When Hf$_{3}$Mo$_{2}$Si$_{4}$ (P2$_{1}$2$_{1}$2$_{1}$) is calculated with DFT (r2SCAN), the ΔH$_{f}$ is -0.73 eV atom⁻¹.
When NiAu2Sn6 (P-3m1) is calculated with DFT (r2SCAN), the density ρ is 9.14 g/cm^3, the formation energy with respect to competing phases is 62 meV/atom, the cohesive energy of the solid is 3.51 eV atom⁻¹ and the DOS at E$_{F}$ is 0.42 per eV per atom.
We ran DFT (PBEsol) on CoPdSi (F$\bar{4}$3m) and found that its incompressibility is 195 GPa.
When O$_{6}$OsSr$_{2}$ (P4$_{2}$/mnm) is calculated with hybrid DFT (HSE06), the calculated min. direct gap is 2.15 eV.
When AsCoFe (F$\bar{4}$3m) (compare: mixture) is calculated with RPBE, the GGA-RPBE atomic volume is 14.48 A^3/atom, the RPBE formation energy is -0.084 eV atom⁻¹ and the maximum local magnetic moment (RPBE) is 2.92 μ_B.
When the (210) surface of HfCoP (Pnma) is calculated with RPBE (remark: on (210), next to Co, Hf and P), the final-state energy E$_{FS}$ for N$_{2}$ dissociation (adjacent fragments, RPBE) is 0.82 eV.
When AlLiSb$_{2}$Se$_{2}$Sr$_{3}$ (P2/m) is calculated with an optimally tuned hybrid with spin-orbit coupling, the calculated bandgap is 1.27 eV.
We ran DFT (r2SCAN) on Au$_{3}$IrPd$_{8}$Sn$_{12}$ (P2/m) and found that its calculated bandgap is 0.00 eV.
We ran hybrid DFT (HSE06) on B$_{2}$O$_{6}$PbZn (P2$_{1}$/c) and found that its calculated min. direct gap is 2.53 eV and its calculated electronic band gap E$_{g}$ with SOC included is 2.55 eV.
We ran derived from a search for surface states (r2SCAN) on Be2SeS (I-42d) (remark: may differ on a face or cut of like energy) and found that its semi-local surface gap normalised to the bulk value, E$_{g}$,surf/E$_{g}$,bulk is 93 %.
We ran DFT (r2SCAN) on Ga$_{4}$In$_{2}$Mg$_{5}$O$_{24}$P$_{4}$ (C2/m) and found that its magnetic moment per atom is 0.00 μB/atom.
When the (011) surface of AlBa$_{2}$S$_{4}$Tl (Pnma) is calculated with r2SCAN+rVV10, the semilocal ionization energy is 5.67 eV and the depth of the conduction band minimum below the vacuum level in semilocal DFT is 2.34 eV.
When MoRu3 (P-6m2) is calculated with DFT (r2SCAN), the volume per atom is 14.0 A^3/atom.
When the (131) surface of Sc2Si3 (Cmcm) is calculated with PET-MAD, the E$_{ads}$(N$_{2}$, molecular) (MLIP energies and geometries) is -0.68 eV.
We ran hybrid DFT (HSE06) on Mg$_{2}$S$_{3}$Zn (Cc) and found that its calculated min. direct gap is 4.16 eV.
When Al$_{3}$GaN$_{4}$ (Cm) is calculated with r2SCAN+rVV10, the volume per atom is 10.6 A^3/atom.
When O$_{8}$Te$_{2}$Zr (C2/m) is calculated with DFT (r2SCAN), the ΔH$_{f}$ is -1.61 eV atom⁻¹.
When As$_{6}$O$_{25}$Ti$_{5}$ (R$\bar{3}$) is calculated with hybrid DFT (HSE06), the magnetic moment per atom is 0.00 μB/atom.
We ran a learned potential, on slabs that it relaxed and DFT didn't on Cl$_{8}$In$_{2}$Ti$_{3}$ (R3m) and found that its weighted surface energy ⟨γ⟩ from the Wulff construction (slabs optimised with an ML potential, not with DFT) is 0.23 J m-2, its area fraction of the dominant facet family in the Wulff shape (MLIP-relaxed slabs, no DFT relaxation) is 52 %, its equilibrium morphology flatness from MLFF-optimised slabs without DFT re-optimisation is 2.11, its elongation of the equilibrium crystal shape from slabs relaxed with a machine-learned potential rather than DFT is 1 and its sphericity of the equilibrium crystal shape from slabs relaxed with a machine-learning potential rather than DFT is 0.78.
When the (100) surface of Ge$_{16}$MnMoO$_{48}$Si$_{6}$ (P1) is calculated with DFT (r2SCAN), the E$_{surf}$ is 1.16 J m-2.
We ran DFT (r2SCAN) on the (01$\bar{1}$1) surface of Ac$_{2}$O$_{3}$ (P$\bar{3}$m1) and found that its semilocal ionization energy is 4.89 eV and its depth of the conduction band minimum below the vacuum level in semilocal DFT is 0.81 eV.
We ran DFT (r2SCAN) on CuIrNd$_{2}$ (P2$_{1}$/m) and found that its density ρ is 9.71 g/cm^3, its formation energy with respect to competing phases is -13 meV/atom and its DOS at E$_{F}$ is 0.67 per eV per atom.
We ran DFT (r2SCAN) on Mg$_{2}$Nb$_{3}$O$_{14}$Tl$_{3}$ (R$\bar{3}$m) and found that its ΔH$_{f}$ is -2.15 eV atom⁻¹.
We ran DFT (r2SCAN) on the (101) surface of TlAgMgCdSe4 (P-42c) and found that its E$_{surf}$ is 0.45 J m-2.